Computed values

| Compound | Case | Method | Remark | log10 of the upper-bound bimolecular rate constant in cm³/(molecule·s) at 100 °C (high-pressure limit) | log10 of the upper-bound bimolecular rate constant in cm³/(molecule·s) at 200 °C (high-pressure limit) | log10 of the upper-bound bimolecular rate constant in cm³/(molecule·s) at 300 °C (high-pressure limit) | log10 of the upper-bound bimolecular rate constant in cm³/(molecule·s) at 400 °C (high-pressure limit) |
|---|---|---|---|---|---|---|---|
| bimolecular gas-phase exchange TaCl5 + AlI3 → TaCl4I + AlClI2 | - | collision-limit rate theory on PBE0-D3(BJ)//ωB97X-D3(BJ) | not checked against measurements; no saddle was found, and the real rate may be far lower | -10.0 | -9.9 | -9.8 | -9.8 |
| vapor-phase abstraction reaction of BCl3 with hydrogen atoms producing BCl2 and HCl | - | collision-limit rate theory on CCSD(T)//ωB97X-D3(BJ) | this method's rates of abstraction were about tenfold off measurements; no saddle was found, and the real rate may be far lower | -15.2 | -13.4 | -12.2 | -11.4 |
| gas-phase reaction of RhCl(CO)2 with HN(CH3)2 to form Rh(N(CH3)2)(CO)2 by proton transfer and HCl elimination | - | collision-limit rate theory on PW6B95-D3(BJ)//ωB97X-D3(BJ) | the same calculation in ωB97M-V missed its lab check on rates; no saddle was found, and the real rate may be far lower; the pair may be trapped as a complex | -20.4 | -18.4 | -17.1 | -16.1 |
| vapor-phase abstraction reaction of WCl5 with hydrogen atoms producing WCl4 and HCl | - | collision theory for hard spheres 5 Å across | not checked against measurements; no saddle was found, and the real rate may be far lower; a second search found a slower path, over a saddle | -8.7 | -8.6 | -8.6 | -8.5 |
| the gas-phase protolysis PtCl2(CO)2 + HN(CH3)2 → Pt(N(CH3)2)Cl(CO)2 + HCl | - | collision-limit rate theory on PW6B95-D3(BJ)//ωB97X-D3(BJ) | the same calculation in ωB97M-V missed its lab check on rates; no saddle was found, and the real rate may be far lower | -22.6 | -20.1 | -18.4 | -17.2 |
| bimolecular gas-phase exchange TaBr5 + AlI3 → TaBr4I + AlBrI2 | - | collision-limit rate theory on ωB97M-V//ωB97X-D3(BJ) | not checked against measurements; no saddle was found, and the real rate may be far lower | -9.9 | -9.9 | -9.8 | -9.8 |
| ligand-exchange channel of the gas-phase ScCl3 + SiH3N(CH3)2 reaction leading to Sc(N(CH3)2)Cl2 + SiH3Cl | - | collision-limit rate theory on ωB97M-V//ωB97X-D3(BJ) | not checked against measurements; no saddle was found, and the real rate may be far lower; the pair may be trapped as a complex | -15.4 | -14.2 | -13.4 | -12.9 |
| gas-phase oxidative addition Ir(C2H4)Cp + SiH2Cl2 → Ir(SiH2Cl)(C2H4)CpCl | - | collision theory for hard spheres 5 Å across | not checked against measurements; no saddle was found, and the real rate may be far lower; one step's saddle wasn't found in DFT; may be far slower at low pressure | -9.6 | -9.5 | -9.5 | -9.5 |
| the gas-phase protolysis ScBr3 + CH3OH → Sc(CH3O)Br2 + HBr | - | collision-limit rate theory on r²SCAN-D4//ωB97X-D3(BJ) | the same calculation in ωB97M-V missed its lab check on rates; no saddle was found, and the real rate may be far lower; the pair may be trapped as a complex | -10.6 | -10.3 | -10.2 | -10.0 |
| gas-phase ligand exchange CuI + SiH3N(CH3)2 → Cu(N(CH3)2) + SiH3I | - | collision-limit rate theory on PBE0-D3(BJ)//ωB97X-D3(BJ) | not checked against measurements; no saddle was found, and the real rate may be far lower; the pair may be trapped as a complex | -31.4 | -26.6 | -23.5 | -21.3 |
| bimolecular gas-phase exchange NiCl2 + AlH3 → NiHCl + AlH2Cl | - | collision-limit rate theory on ωB97M-V//ωB97X-D3(BJ) | not checked against measurements; no saddle was found, and the real rate may be far lower; the pair may be trapped as a complex | -9.3 | -9.3 | -9.3 | -9.2 |
| the gas-phase reaction MoOF4 + Si(OSiH3)3 → MoOF3 + SiF(OSiH3)3 | second reactant: a molecular model of an E′ centre, which is a threefold Si with an unpaired electron; surface modeled: silica | collision theory for hard spheres 5 Å across | not checked against measurements; no saddle was found, and the real rate may be far lower | -9.6 | -9.6 | -9.5 | -9.5 |